Simulation summary

compound & system & method & remark & E$_{rxn}$ to fully separated products [eV] & reaction energy to separated products at the most favorable site found [eV] & pre-desorption reaction energy (to adsorbed products) [eV] & desorption energy of the volatile product [eV] \\
\hline
amorphous SiO$_{2}$ with a surface OH concentration of 4.1 per nm² & reaction O-H* + O-HfI3* → (O)2HfI2* + HI (later ligand exchange; following O-H* + HfI4 → O-HfI3* + HI; the grafted Hf is bonded to one O and one OH of the surface), lateral cell area of 1.45 nm² & ωB97M-V//r2SCAN+rVV10 & not checked against measurements; one patch of a glass that a learned potential made & 0.64 & 0.57 & 0.17 & 0.47 \\